Simulation summary

| Compound | System | Functional | Remark | Standard Gibbs energy change at 25 °C [kJ mol⁻¹] |
|---|---|---|---|---|
| aqueous conversion of [Zr(C2H4NO2)(OH)(H2O)4]²⁺ (pentagonal bipyramidal, singlet, ligand bound by 1 O on N and 1 carbonyl O, protonated at amide N) to [Zr(C2H4NO2)(OH)(H2O)5]²⁺ (dodecahedral, singlet, ligand bound by 1 O on N and 1 carbonyl O, protonated at amide N) | balanced by liquid water; ligand, in any protonation state: acetohydroxamate | ωB97M-V/SMD//B3LYP-D4 with 12 explicit outer waters and a learned potential's vibrations | not checked against measurements; unsure by about 10 kJ/mol | 6.0 |
| aqueous conversion of [Fe(C2HO4)(H2O)4]⁺ (octahedral, quintet, ligand bound by 2 carboxyl O, protonated at carboxyl O) to [Fe(C2HO4)(H2O)5]⁺ (octahedral, quintet, ligand bound by 1 carboxyl O, protonated at carboxyl O) | balanced by liquid water; ligand, in any protonation state: oxalate | ωB97M-V/SMD//B3LYP-D4 with no outer waters | not checked against measurements | 16.1 |
| aqueous conversion of [TeO(C2H5NO2)(OH)2] (seesaw, singlet, ligand bound by 1 carboxyl O, protonated at amine N) to [TeO(C2H4NO2)(OH)] (seesaw, singlet, ligand bound by 1 amine N and 1 carboxyl O) | balanced by liquid water; ligand, in any protonation state: glycinate | LC-ωPBE-D3(BJ)/SMD//B3LYP-D4 with no outer waters | not checked against measurements | 20.0 |
| aqueous conversion of [Mn(C2HO4)(H2O)4]⁺ (octahedral, sextet, ligand bound by 2 carboxyl O, protonated at carboxyl O) to [Mn(C2HO4)(H2O)5]⁺ (octahedral, sextet, ligand bound by 1 carboxyl O, protonated at carboxyl O) | balanced by liquid water; ligand, in any protonation state: oxalate | LC-ωPBE-D3(BJ)/SMD//B3LYP-D4 with no outer waters | not checked against measurements | 8.1 |
| aqueous conversion of [WO(C2HO4)(C2O4)2(H2O)]⁻ (pentagonal bipyramidal, singlet, ligand bound by 5 carboxyl O, protonated at carboxyl O) to [WO2(C2HO4)(C2H2O4)(C2O4)]⁻ (octahedral, singlet, ligand bound by 4 carboxyl O, protonated at carboxyl O ×3) | balanced by liquid water; ligand, in any protonation state: oxalate | ωB97M-V/SMD//B3LYP-D4 with no outer waters | not checked against measurements | -1.5 |
| aqueous conversion of [Ca(NH2OH)(OH)(H2O)6]⁺ (dodecahedral, singlet, ligand bound by 1 amine N, protonated at O on N) to [Ca(NH2OH)(OH)(H2O)4]⁺ (octahedral, singlet, ligand bound by 1 amine N, protonated at O on N) | balanced by liquid water; ligand, in any protonation state: hydroxylamine | ωB97M-V/SMD//B3LYP-D4 with 12 explicit outer waters and a learned potential's vibrations | not checked against measurements; unsure by about 10 kJ/mol | 0.0 |
| aqueous conversion of [Mn(C2H7NO)2(H2O)2]²⁺ (octahedral, sextet, ligand bound by 2 alcohol OH and 2 amine N, protonated at coordinated alcohol O ×2) to [Mn(C2H7NO)2(H2O)3]²⁺ (octahedral, sextet, ligand bound by 1 alcohol OH and 2 amine N, protonated at alcohol O and coordinated alcohol O) | balanced by liquid water; ligand, in any protonation state: ethanolamine | ωB97M-V/SMD//B3LYP-D4 with 12 explicit outer waters and a learned potential's vibrations | not checked against measurements; unsure by about 10 kJ/mol | 7.0 |
| aqueous conversion of [WOF3(OH)(H2O)]⁻ (distorted octahedral, doublet) to [WOF3(OH)]⁻ (trigonal bipyramidal, doublet) | balancing H2O in the liquid state | PBE0-D3(BJ)/SMD//B3LYP-D4 with no outer waters | not checked against measurements | -2.3 |
| the aqueous conversion of [Ce(NO3)(H2O)7]²⁺ (capped square antiprismatic, doublet, ligand bound by 2 O) to [Ce(NO3)(H2O)6]²⁺ (dodecahedral, doublet, ligand bound by 2 O) | balanced by liquid water; ligand, in any protonation state: nitrate | LC-ωPBE-D3(BJ)/SMD//B3LYP-D4 with no outer waters | not checked against measurements | -3.4 |
| the aqueous conversion of [Sn(C10H12N2O8)(H2O)2] (square antiprismatic, singlet, ligand bound by 2 amine N and 4 carboxyl O) to [Sn(C10H12N2O8)(H2O)] (pentagonal bipyramidal, singlet, ligand bound by 2 amine N and 4 carboxyl O) | balanced by liquid water; ligand, in any protonation state: ethylenediaminetetraacetate | ωB97M-V/SMD//B3LYP-D4 with no outer waters | not checked against measurements | -19.4 |
| aqueous conversion of [Te(H3SiO4)(OH)3(H2O)] (square pyramidal, singlet, ligand bound by 1 O, protonated at O ×3) to [TeO(H3SiO4)(OH)(H2O)2] (square pyramidal, singlet, ligand bound by 1 O, protonated at O ×3) | balanced by liquid water; ligand, in any protonation state: silicate | ωB97M-V/SMD//B3LYP-D4 with 12 explicit outer waters and a learned potential's vibrations | not checked against measurements; unsure by about 10 kJ/mol | 1.0 |
| aqueous conversion of [Ce(HO2)(O2)(H2O)5]⁺ (roughly capped square antiprismatic, singlet, ligand bound by 3 O and 1 OH, protonated at coordinated O) to [Ce(HO2)(O2)(H2O)4]⁺ (dodecahedral, singlet, ligand bound by 3 O and 1 OH, protonated at coordinated O) | balanced by liquid water; ligand, in any protonation state: peroxide | r2SCAN-D4/SMD//B3LYP-D4 with no outer waters | not checked against measurements | -1.0 |
| [HgBr(H2O)5]⁺(aq) → [HgBr(H2O)4]⁺(aq) step (octahedral → TBP, both in the singlet state) | balancing H2O in the liquid state | ωB97M-V/SMD//B3LYP-D4 with 12 explicit outer waters and a learned potential's vibrations | not checked against measurements; unsure by about 10 kJ/mol | 4.0 |
| aqueous conversion of [WO3(C2H3NO2)]²⁻ (distorted trigonal bipyramidal, singlet, ligand bound by 1 O on N and 1 carbonyl O) to [WO3(C2H4NO2)(OH)]²⁻ (octahedral, singlet, ligand bound by 1 O on N and 1 carbonyl O, protonated at amide N) | balanced by liquid water; ligand, in any protonation state: acetohydroxamate | PBE0-D3(BJ)/SMD//B3LYP-D4 with no outer waters | not checked against measurements | 25.7 |
| aqueous conversion of [Y(HSO4)(H2O)8]²⁺ (tricapped trigonal prismatic, singlet, ligand bound by 1 sulfuryl O, protonated at sulfuryl O) to [Y(HSO4)(H2O)7]²⁺ (dodecahedral, singlet, ligand bound by 1 sulfuryl O, protonated at sulfuryl O) | balanced by liquid water; ligand, in any protonation state: sulfate | r2SCAN-D4/SMD//B3LYP-D4 with no outer waters | not checked against measurements | -13.4 |
| aqueous conversion of [MoO(C6H4O2)(C6H5O2)2] (distorted octahedral, singlet, ligand bound by 4 phenolic O and 1 phenolic OH, protonated at coordinated phenolic O and phenolic O) to [MoO(C6H4O2)(C6H5O2)(C6H6O2)(OH)] (octahedral, singlet, ligand bound by 3 phenolic O and 1 phenolic OH, protonated at coordinated phenolic O and phenolic O ×2) | balanced by liquid water; ligand, in any protonation state: catecholate | ωB97M-V/SMD//B3LYP-D4 with no outer waters | not checked against measurements | 16.7 |